crystal & space group & case & method & result \\
\hline
2H-barium cobaltite & P6_3/mmc & neutral V_O center, O-rich conditions & r²SCAN+U & E_f 1.8 eV \\
NbNi3 & Pmmn & - & DFT (r2SCAN) & magnetization M 0.0 μ_B/atom \\